{"compound": "near-interfacial H_i defect in an a-Al2O3/a-In3GaZn2O8 stack", "system": "6.8 Å from interface 2 in a-In3GaZn2O8, bonded to 1 O for q = +1 and to 1 In + 1 Zn for q = -1", "method": "DFT-HSE06", "remark": "one site in one model", "net spin moment (charge state -1) [μB]": 0.00, "length of the H atom's shortest bond, to Zn (charge state -1) [Å]": 1.742, "intrinsic atomic orbital (IAO) charge of the H atom (charge state -1) [e]": -0.38}
{"compound": "V_Si near the 4H-SiC/SiO2 interface, SiO2 on both polar faces", "system": "interface 1: SiO2 on the (0001) Si-polar face of 4H-SiC, site 3.2 Å into the 4H-SiC, 4 C neighbours", "method": "DFT-HSE06", "remark": "one site in one model", "net spin moment (charge state -3) [μB]": 1, "shortest distance across the vacancy, C-C (charge state -3) [Å]": 3.36, "largest Hirshfeld spin of one atom, on C (charge state -3) [μB]": 0.54}
{"compound": "Pd adatom on a freestanding 2H-WSe2 monolayer", "method": "DFT-HSE06", "remark": "such sites, shapes and spins missed their lab check", "net spin moment (charge +1) [μB]": 1, "distance from the Pd atom to its nearest neighbour, Se (charge +1) [Å]": 2.50, "height of the Pd atom above the sheet's outer atomic plane (charge +1) [Å]": 1.67, "Bader charge of the Pd atom (charge +1) [e]": 0.28, "net spin moment (charge 0) [μB]": 0.0, "distance from the Pd atom to its nearest neighbour, Se (charge 0) [Å]": 2.45}
{"compound": "an adatom of Na on free-standing monolayer 1T-SnS2", "method": "DFT-HSE06", "remark": "a carrier spreads over the cell; such sites, shapes and spins missed their lab check", "net spin moment (charge 0) [μB]": 1, "distance from the Na atom to its nearest neighbour, S (charge 0) [Å]": 2.80, "height of the Na atom above the sheet's outer atomic plane (charge 0) [Å]": 1.87, "Bader charge of the Na atom (charge 0) [e]": 0.90}
{"compound": "W-site Mn in free-standing 2H-WS2 single layer", "method": "DFT-HSE06", "remark": "such sites, shapes and spins missed their lab check", "net spin moment (charge -2) [μB]": 3, "distance from the Mn atom to its nearest neighbour, S (charge -2) [Å]": 2.32, "Bader charge of the Mn atom (charge -2) [e]": 1.20}
{"compound": "an N vacancy near the interface of pseudomorphic Al0.25Ga0.75N on GaN(0001)", "system": "6.0 Å into the Al0.25Ga0.75N from interface 1, the Ga face, (0001), of GaN against Al0.25Ga0.75N, at a site bonded to 1 Al + 3 Ga", "method": "DFT-HSE06", "remark": "one site in one model", "net spin moment (charge state +1) [μB]": 0.00, "shortest distance across the vacancy, Ga-Ga (charge state +1) [Å]": 3.17}
{"compound": "Cu adatom on free-standing monolayer h-BN", "method": "DFT-HSE06", "remark": "such sites, shapes and spins missed their lab check", "net spin moment (charge +1) [μB]": 0.0, "distance from the Cu atom to its nearest neighbour, N (charge +1) [Å]": 2.25, "Bader charge of the Cu atom (charge +1) [e]": 0.72, "net spin moment (charge 0) [μB]": 1, "distance from the Cu atom to its nearest neighbour, N (charge 0) [Å]": 2.31, "Bader charge of the Cu atom (charge 0) [e]": 0.00}
{"compound": "a Si dangling bond (backed by three N) with Al in place of the Si near the interface of SiO2 on Si3N4", "system": "2.0 Å into the amorphous Si3N4 from interface 1", "method": "DFT-HSE06", "remark": "one site in one model", "net spin moment (charge state +2) [μB]": 0.00, "length of the Al atom's shortest bond, to N (charge state +2) [Å]": 1.774, "intrinsic atomic orbital (IAO) charge of the Al atom (charge state +2) [e]": 1.17}
{"compound": "Si on an outer site of N in free-standing monolayer MoSi2N4", "method": "DFT-HSE06", "remark": "a carrier spreads over the cell; such sites, shapes and spins missed their lab check", "net spin moment (charge 0) [μB]": 1}
{"compound": "an N vacancy with added F near the interface of Al2O3 on GaN(0001)", "system": "1.5 Å into the GaN from interface 1, the Ga face, (0001), of GaN against Al2O3", "method": "DFT-HSE06", "remark": "one site in one model", "net spin moment (charge state +1) [μB]": 1, "length of the F atom's shortest bond, to Ga (charge state +1) [Å]": 1.97, "intrinsic atomic orbital (IAO) charge of the F atom (charge state +1) [e]": -0.43, "largest Hirshfeld spin of one atom, on Ga (charge state +1) [μB]": 0.27}
{"compound": "near-interface H interstitial at Al2O3 on Al0.25Ga0.75N(0001)", "system": "4.6 Å into the Al0.25Ga0.75N from interface 1, the Ga face, (0001), of Al0.25Ga0.75N against Al2O3, bonded to 1 N at charge +1, bonded to 1 Al + 2 Ga at charge -1", "method": "DFT-HSE06", "remark": "one site in one model", "net spin moment (charge state +1) [μB]": 0.00, "length of the H atom's shortest bond, to N (charge state +1) [Å]": 1.012, "intrinsic atomic orbital (IAO) charge of the H atom (charge state +1) [e]": 0.24}
{"compound": "an adatom of H on free-standing monolayer arsenene (buckled honeycomb)", "method": "DFT-HSE06", "remark": "such sites, shapes and spins missed their lab check", "net spin moment (charge +1) [μB]": 0.0, "distance from the H atom to its nearest neighbour, As (charge +1) [Å]": 1.51, "height of the H atom above the sheet's outer atomic plane (charge +1) [Å]": 0.96, "Bader charge of the H atom (charge +1) [e]": -0.17, "net spin moment (charge 0) [μB]": 1, "distance from the H atom to its nearest neighbour, As (charge 0) [Å]": 1.54}
{"compound": "near-interfacial H_i defect in an a-HfO2/a-In2O3 stack", "system": "distance to interface 2 = 5.4 Å, in a-HfO2, CN(O) = 1 at q = +1, CN(Hf) = 2 at q = -1", "method": "DFT-HSE06", "remark": "one site in one model", "net spin moment (charge state -1) [μB]": 0.00, "length of the H atom's shortest bond, to Hf (charge state -1) [Å]": 1.884, "intrinsic atomic orbital (IAO) charge of the H atom (charge state -1) [e]": -0.28}
{"compound": "near-interfacial V_O defect with one H atom added, a-Al2O3 on a-InGaZnO4", "system": "distance from interface 2 into the amorphous Al2O3: 5.1 Å", "method": "DFT-HSE06", "remark": "one site in one model; the passivant doesn't stay bonded at the defect", "net spin moment (charge state +2) [μB]": 1, "length of the H atom's shortest bond, to O (charge state +2) [Å]": 0.988, "intrinsic atomic orbital (IAO) charge of the H atom (charge state +2) [e]": 0.41, "largest Hirshfeld spin of one atom, on Al (charge state +2) [μB]": 0.39}
{"compound": "interstitial H near the interface of amorphous Al2O3 on amorphous InGa3Zn2O8", "system": "1.9 Å into the amorphous Al2O3 from interface 1, bonded to 1 O at charge +1, bonded to 1 Ga at charge -1", "method": "DFT-HSE06", "remark": "one site in one model; its depth differs with its charge", "net spin moment (charge state -1) [μB]": 0.00, "length of the H atom's shortest bond, to Ga (charge state -1) [Å]": 1.502, "intrinsic atomic orbital (IAO) charge of the H atom (charge state -1) [e]": -0.12}
{"compound": "Mo-site Ta in free-standing 2H-MoTe2 single layer", "method": "DFT-HSE06", "remark": "such sites, shapes and spins missed their lab check", "net spin moment (charge -1) [μB]": 0.0, "distance from the Ta atom to its nearest neighbour, Te (charge -1) [Å]": 2.75, "Bader charge of the Ta atom (charge -1) [e]": 1.31}
{"compound": "an O vacancy near the interface of amorphous HfO2 on amorphous In3GaZn2O8", "system": "6.4 Å into the amorphous In3GaZn2O8 from interface 1, at a site bonded to 1 Ga + 2 In + 1 Zn", "method": "DFT-HSE06", "remark": "one site in one model", "net spin moment (charge state +2) [μB]": 0.00, "shortest distance across the vacancy, In-Zn (charge state +2) [Å]": 3.38}
{"compound": "a-HfO2/a-InGa3Zn2O8 interface with a nearby oxygen vacancy", "system": "a-HfO2 side, 0.1 Å from interface 2, local coordination 2 Hf + 1 In + 1 Zn", "method": "DFT-HSE06", "remark": "one site in one model; the defect moves or rebonds away from this site", "net spin moment (charge state +2) [μB]": 0.00, "shortest distance across the vacancy, Zn-In (charge state +2) [Å]": 2.86}
{"compound": "one Cl atom on free-standing monolayer h-BN with a divacancy", "system": "at the transition state for passing through", "method": "r2SCAN+rVV10", "remark": "bonds of the sheet break open", "net spin moment [μB]": 1}
{"compound": "oxygen vacancy near the interface of silicon (110) with SiO2", "system": "site in the amorphous SiO2 film, 0.2 Å off interface 1, CN = 2 (Si)", "method": "DFT-HSE06", "remark": "one site in one model", "net spin moment (charge state +1) [μB]": 1, "shortest distance across the vacancy, Si-Si (charge state +1) [Å]": 4.47, "largest Hirshfeld spin of one atom, on Si (charge state +1) [μB]": 0.57}
{"compound": "adsorbed Al atom (Al_ad) on free-standing monolayer 1T-HfS2", "method": "DFT-HSE06", "remark": "such sites, shapes and spins missed their lab check", "net spin moment (charge +2) [μB]": 1, "distance from the Al atom to its nearest neighbour, S (charge +2) [Å]": 2.32, "height of the Al atom above the sheet's outer atomic plane (charge +2) [Å]": 1.18, "Bader charge of the Al atom (charge +2) [e]": 1.70, "net spin moment (charge +1) [μB]": 0.0, "distance from the Al atom to its nearest neighbour, S (charge +1) [Å]": 2.68}
{"compound": "N dangling bond (backed by three Ga) with S in place of the N near the interface of SiO2 on the polar faces of GaN", "system": "1.0 Å deep in GaN, interface 2, N-face (000-1) GaN/SiO2", "method": "DFT-HSE06", "remark": "one site in one model; the defect moves or rebonds away from this site", "net spin moment (charge state +2) [μB]": 0.00, "length of the S atom's shortest bond, to O (charge state +2) [Å]": 1.679, "intrinsic atomic orbital (IAO) charge of the S atom (charge state +2) [e]": 0.41}
{"compound": "amorphous Al2O3/bixbyite In2O3(001) heterostructure containing a near-interface N_O center with extra H", "system": "in bixbyite In2O3, 0.1 Å from interface 1", "method": "DFT-HSE06", "remark": "one site in one model; the passivant doesn't stay bonded at the defect", "net spin moment (charge state +3) [μB]": 1, "largest Hirshfeld spin of one atom, on O (charge state +3) [μB]": 0.51}
{"compound": "Si dangling bond with three Si back-bonds in the near-interface region of Si(001) covered by Al2O3", "system": "at a depth of 0.9 Å in Si, measured from interface 1 between its upper (001) face and Al2O3", "method": "DFT-HSE06", "remark": "one site in one model", "net spin moment (charge state 0) [μB]": 1, "length of the Si atom's shortest bond, to Si (charge state 0) [Å]": 2.3, "intrinsic atomic orbital (IAO) charge of the Si atom (charge state 0) [e]": -0.02, "largest Hirshfeld spin of one atom, on Si (charge state 0) [μB]": 0.46}
{"compound": "an N vacancy near the interface of Si3N4 on Si(111)", "system": "3.6 Å into the amorphous Si3N4 from interface 2, at a site bonded to 3 Si", "method": "DFT-HSE06", "remark": "one site in one model", "net spin moment (charge state +3) [μB]": 0.00, "shortest distance across the vacancy, Si-Si (charge state +3) [Å]": 2.96}
{"compound": "O vacancy with added H near the interface of amorphous HfO2 on monolayer WSe2", "system": "distance from interface 1 into the amorphous HfO2: 2.0 Å", "method": "HSE06+D3(BJ)", "remark": "one site in one model", "net spin moment (charge state +1) [μB]": 0.00, "length of the H atom's shortest bond, to Hf (charge state +1) [Å]": 2.172, "intrinsic atomic orbital (IAO) charge of the H atom (charge state +1) [e]": -0.37}
{"compound": "missing O atom near the interface of noncrystalline Al2O3 with the β-Ga2O3(-201) surface", "system": "site in the amorphous Al2O3 film, 1.9 Å off interface 2, CN = 3 (Al)", "method": "DFT-HSE06", "remark": "one site in one model", "net spin moment (charge state 0) [μB]": 0.00, "shortest distance across the vacancy, Al-Al (charge state 0) [Å]": 2.77}
{"compound": "adatom of H on free-standing monolayer MoS2 (2H) under 4% biaxial tension", "method": "DFT-HSE06", "remark": "a carrier spreads over the cell; such sites, shapes and spins missed their lab check", "net spin moment (charge 0) [μB]": 1, "distance from the H atom to its nearest neighbour, S (charge 0) [Å]": 1.35, "height of the H atom above the sheet's outer atomic plane (charge 0) [Å]": 1.23, "Bader charge of the H atom (charge 0) [e]": 0.07}
{"compound": "Pd on Pt's site beside a vacancy of Se in free-standing monolayer 1T-PtSe2", "method": "DFT-HSE06", "remark": "may be a broken-symmetry spin state; such sites, shapes and spins missed their lab check", "net spin moment (charge 0) [μB]": 0.0}
{"compound": "V_O–N complex (2 N in place of 2 O next to the vacancy) near the a-SiO2/a-InGaZnO4 interface in model 2", "system": "distance from interface 1 into the amorphous InGaZnO4: 0.5 Å", "method": "DFT-HSE06", "remark": "one site in one model", "net spin moment (charge state 0) [μB]": 0.00}
{"compound": "oxygen interstitial embedded in the layer of an unsupported 2H-MoSe2 monolayer", "method": "DFT-HSE06", "remark": "such sites, shapes and spins missed their lab check", "net spin moment (charge -1) [μB]": 1, "distance from the O atom to its nearest neighbour, Mo (charge -1) [Å]": 1.99, "Bader charge of the O atom (charge -1) [e]": -1.15}
{"compound": "one additional Na atom in an amorphous SiOₓ network with x = 1.75", "system": "in the +1 charge state, mean over the most stable site of each cell", "method": "DFT-r2SCAN", "remark": "the glass is a bond-switching model", "net spin moment [μB]": 0}